Simulation summary

ωB97M-V/SMD//B3LYP-D4 run on the transition state in the aqueous cleavage of the Ge-Si bond of GeH2(SiH3)-SiH3 (a cluster model of SiGe) by HF, 4 further explicit waters, etchant at 1 mol/L, direct path with no adduct; at this point: Ge-F forms, Ge-Si breaks and 4 H transfers finished: Ge-Si Wiberg bond order (bond to the leaving group) = 0.18, intrinsic atomic orbital charge on the central Ge = 0.61 e, intrinsic atomic orbital charge on the leaving Si = -0.02 e, Ge-F Wiberg bond order (forming bond) = 0.49